First-principles data

- first transition state in the aqueous cleavage of the Ge-Ge bond of GeH2(OH)-GeH3 (a cluster model of germanium) by water (helped by NH3), 3 further explicit waters, etchant at 1 mol/L, associative path; at this point: Ge-O forms and H transfer: ωB97M-V/SMD//B3LYP-D4 WBI(Ge–Ge_leaving) 0.97, IAO atomic charge at the Ge centre 0.67 e, IAO charge q(Ge) of the leaving atom 0.24 e, Wiberg bond index (WBI) for the incipient Ge–O bond 0.22
- the first intermediate in the aqueous oxidation of the Ge-Ge bond of GeH(OH)2-GeH3 (a cluster model of germanium) by H2O2 with HF, 3 further explicit waters, etchant at 1 mol/L, its parts already together, multistep oxidation; at this point: adduct: ωB97M-V/SMD//B3LYP-D4 WBI(Ge–Ge_leaving) 0.95, IAO atomic charge at the Ge centre 0.98 e, IAO charge q(Ge) of the leaving atom 0.31 e